Compound	System	Method	Remark	Result
amorphous form of InGaZnO4	O atom (neighbours Ga at 1.92 Å (which has 4 O), Zn at 1.98 Å (5 O), In at 2.23 Å (5 O), In at 2.35 Å (5 O); 2.49 Å from the defect) at interstitial H (charge -1; as H on metal; nearest metals In at 1.9 Å, Ga at 2.0 Å, Zn at 2.6 Å, Ga at 3.1 Å and Zn at 3.4 Å)	r2SCAN meta-GGA	not checked against measurements; a learned potential made the glass; usually not the lowest form at this charge; without the cell's charged background, about 0.2 eV higher per unit of positive charge; with the core hole its sign may differ	initial-state contribution to the O 1s binding energy shift from the average over O atoms in the defect-free film -0.32 eV; initial-state ΔBE(O 1s) vs. the same atom without the defect -0.52 eV
methyl-functionalized amorphous SiO2 (model of SiOCH) with 2.8 Si-CH3/nm² and 1.4 OH/nm²	iodoethane adsorbed, 1.45 nm² supercell	r²SCAN+rVV10	not checked against measurements; one patch of a glass that a learned potential made; the slab may have a lower form	energy of molecular adsorption, with negative values meaning bound -0.54 eV